DFT results

According to PBEsol, diffusion of the interstitial H along the Σ7 (321)[-111] symmetric tilt grain boundary in CsCl-type RuAl (remark: not checked against measurements) has a defect formation energy at the boundary minus that of the same defect in bulk RuAl of -0.43 eV.